Computed values

Task: estimate the AM05 result for Fe3Ni3AlSb (Amm2, no. 38) (under biaxial strain of +1.5% in the (001) plane, other dimensions fixed).
Answer: theoretical Eg 0.0 eV

Q: What does PBE0@PBE give for Bi2As4SeTe8 (Cm, no. 8)?
A: The theoretical Eg is 1.2 eV.

Q: What does WC give for Ag2PdH2 (I4/mmm, no. 139)?
A: The theoretical Eg is 0.0 eV.

Task: estimate the DFT-HSE06 result for SnSiO4 (Cmmm, no. 65).
Answer: theoretical Eg 3.6 eV

Q: What does DFT-PBE give for Hf3TiN4 (R-3m, no. 166) (under biaxial strain of +2.4% in the (10-10) plane, other dimensions fixed)?
A: The theoretical Eg is 0.0 eV.

As measured, AgCl (rock-salt, Fm-3m) has a band gap of 3.2 eV (300 K, indirect).
Task: estimate the PBE+D3(BJ) result for AgCl (Pm-3m).
Answer: theoretical Eg 0.6 eV

Q: What does optB88-vdW give for HfCd2 (P63/mmc)?
A: The theoretical Eg is 0.0 eV.

Task: estimate the HSE06@PBE result for Li2TaNbO6 (R-3, no. 148).
Answer: theoretical Eg 4.8 eV

Measurements on unstrained BN (hexagonal, P63/mmc) find a band gap of 5.8 eV (298 K).
Q: What does HSE06@PBE give for h-BN (P63/mmc) (+2% uniaxial strain along [11-20], other dimensions held)?
A: The theoretical Eg is 4.7 eV.

Task: estimate the GW (G₀W₀@PBE) result for GaAlPAs (P3m1, no. 156) (-0.5% equibiaxial strain in (0001)).
Answer: theoretical Eg 1.7 eV

Q: What does PBE+D3(BJ) give for InSbSe2Te (R3m, no. 160)?
A: The theoretical Eg is 0.3 eV.

Q: What does DFT (LDA) give for Ru7Co (Amm2, no. 38) ([001] axis strained uniaxially by -1%)?
A: The theoretical Eg is 0.0 eV.

Task: estimate the PBE+D3(BJ) result for HfZrV2S8 (P2/m, no. 10) (shear strain of +4.5% between the [010] and [100] directions).
Answer: theoretical Eg 0.0 eV

Task: estimate the DFT-r2SCAN result for Ni2Cl3Br (C2/m, no. 12).
Answer: theoretical Eg 1.7 eV

Task: estimate the vdW-DF result for MgI2 (R-3m, no. 166) (under biaxial strain of -2.4% in the (0001) plane, other dimensions fixed).
Answer: theoretical Eg 3.4 eV

Q: What does WC give for Sr2TiTaO6 (P4/mmm) (+3% uniaxial strain along [100])?
A: The theoretical Eg is 0.0 eV.

As measured, GeS (Pnma) has a band gap of 1.8 eV (300 K).
Q: What does SCAN give for GeS (F-43m, no. 216)?
A: The theoretical Eg is 0.0 eV.

Task: estimate the GLLB-SC result for InGa5N6 (R3, no. 146) (+0.8% equibiaxial strain in (11-20)).
Answer: theoretical Eg 2.1 eV

Task: estimate the HSE06@PBE result for Ge5SiN8 (R-3m, no. 166).
Answer: theoretical Eg 3.4 eV

In experiments on unstrained InN (P63mc), the band gap is 0.7 eV (approximate).
Q: What does revPBE give for hexagonal InN (-2.25% equibiaxial strain in (0001))?
A: The theoretical Eg is 0.0 eV.

Q: What does HSEsol give for MgHgSe2 (P-4m2, no. 115)?
A: The theoretical Eg is 1.5 eV.

Task: estimate the DFT-PBE result for TaNb2N3 (P-3m1, no. 164).
Answer: theoretical Eg 0.0 eV

Q: What does GW (G₀W₀@PBE) give for Al2PAs (R3m, no. 160) (under biaxial strain of +2.4% in the (0001) plane, other dimensions fixed)?
A: The theoretical Eg is 2.1 eV.

Task: estimate the DFT-r2SCAN result for TaVO5 (Pnma, no. 62).
Answer: theoretical Eg 2.5 eV